Simulation summary

* Cs2HgSn (No. 1): r2SCAN formation energy -0.32 eV per atom
* rubidium telluride (No. 70): HSE06 calculated least direct gap 1.95 eV
* Cr3O5 (No. 15): a test of r²SCAN+U's magnetic order (no splitting calculated) mean altermagnetic splitting in HSE06 0.000 eV
* CsRuO4 (No. 88): PBE volume 22.6 Å³ per atom